Computed values

Formula, Space group, Case, Functional, Remark, Surface energy per unit area [J/m²]
orthorhombic VTaO₄(100) surface, No. 65, 13.2 Å slab, DFT-LDA, doubtful: it includes the strain energy of another functional's geometry, 1.31
tetragonal YScN₂(110) surface, No. 123, 16.5 Å slab, DFT (PBE), -, 0.90
Co2NiSi6, P-3m1, "(10-10) surface, 6.5 Å film", DFT (PBEsol), -, 2.13
CoFe, Cmmm, "(100) surface, 5.6 Å film", WC, doubtful: it includes the strain energy of another functional's geometry, 3.62